Calculated properties

gas-phase ion-pair formation e⁻ + BH(NMe3) → B(NMe3)⁺ + H⁻ + e⁻ by r2SCAN-D4//ωB97X-D3(BJ) (remark: not checked against measurements; a ground state's spin is unsure) → thermodynamic energy threshold E_thr at 0 K 8.22 eV
gas-phase dissociative electron attachment e⁻ + HfCl2(OEt) → HfCl(OEt)⁻ + Cl by CCSD(T)//ωB97X-D3(BJ) (remark: not checked against measurements) → thermodynamic energy threshold E_thr at 0 K 4.30 eV
gas-phase ion-pair formation e⁻ + SnCl3(NEtMe) → SnCl2(NEtMe)⁺ + Cl⁻ + e⁻ by PBE0-D3(BJ)//ωB97X-D3(BJ) (remark: not checked against measurements) → thermodynamic energy threshold E_thr at 0 K 7.59 eV
dissociative electron ionisation of an isolated AlH2(NCO) molecule into AlH2⁺, neutral NCO and 2 outgoing electrons by CCSD(T)//ωB97X-D3(BJ) (remark: not checked against measurements) → thermodynamic energy threshold E_thr at 0 K 12.46 eV
gas-phase DI channel e⁻ + InCl2Br → 2e⁻ + InClBr⁺ + Cl by CCSD(T)//ωB97X-D3(BJ) (remark: not checked against measurements) → thermodynamic energy threshold E_thr at 0 K 11.62 eV
gas-phase ion-pair formation e⁻ + Co(CO)(NO)(SMe2) → Co(CO)(SMe2)⁺ + NO⁻ + e⁻ by ωB97M-V//ωB97X-D3(BJ) (remark: not checked against measurements; spin-contaminated) → thermodynamic energy threshold E_thr at 0 K 7.22 eV
gas-phase dissociative electron attachment e⁻ + AlCl(NMe2) → AlCl⁻ + NMe2 by ωB97M-V//ωB97X-D3(BJ) (remark: not checked against measurements) → thermodynamic energy threshold E_thr at 0 K 1.68 eV
gas-phase dissociative electron attachment e⁻ + B(O)Me → BO⁻ + CH3 by ωB97M-V//ωB97X-D3(BJ) (remark: not checked against measurements) → thermodynamic energy threshold E_thr at 0 K 2.36 eV
gas-phase dissociative ionization e⁻ + SiHMe2Cl → SiHMeCl⁺ + CH3 + 2 e⁻ by CCSD(T)//ωB97X-D3(BJ) (remark: not checked against measurements) → thermodynamic energy threshold E_thr at 0 K 11.17 eV
the gas-phase ion-pair formation e⁻ + SbCl2(OMe) → SbCl(OMe)⁺ + Cl⁻ + e⁻ by PBE0-D3(BJ)//ωB97X-D3(BJ) (remark: not checked against measurements) → thermodynamic energy threshold E_thr at 0 K 7.64 eV
gas-phase ion-pair formation e⁻ + MoCl(NMe2) → Mo(NMe2)⁺ + Cl⁻ + e⁻ by B2GP-PLYP-D3(BJ)//ωB97X-D3(BJ) (remark: not checked against measurements) → thermodynamic energy threshold E_thr at 0 K 7.29 eV
gas-phase dissociative ionization e⁻ + ZrCl4(PMe3) → ZrCl3(PMe3) + Cl⁺ + 2 e⁻ by r2SCAN-D4//ωB97X-D3(BJ) (remark: not checked against measurements) → thermodynamic energy threshold E_thr at 0 K 17.72 eV
gas-phase dissociative electron attachment e⁻ + Ge(CH2tBu)Cl3 → Ge(CH2tBu)Cl2⁻ + Cl by r2SCAN-D4//ωB97X-D3(BJ) (remark: not checked against measurements) → thermodynamic energy threshold E_thr at 0 K 1.15 eV
gas-phase dissociative ionization e⁻ + AlMe2(GeH3) → AlMe(GeH3)⁺ + CH3 + 2 e⁻ by CCSD(T)//ωB97X-D3(BJ) (remark: not checked against measurements) → thermodynamic energy threshold E_thr at 0 K 9.70 eV
gas-phase electron-impact dissociative ionization InFBr + e⁻ → Br⁺ + InF + 2e⁻ by B2GP-PLYP-D3(BJ)//ωB97X-D3(BJ) (remark: not checked against measurements) → thermodynamic energy threshold E_thr at 0 K 12.89 eV
gas-phase ion-pair formation e⁻ + Si(OMe)3(OPh) → Si(OMe)3⁺ + OPh⁻ + e⁻ by B2GP-PLYP-D3(BJ)//ωB97X-D3(BJ) (remark: not checked against measurements) → thermodynamic energy threshold E_thr at 0 K 8.32 eV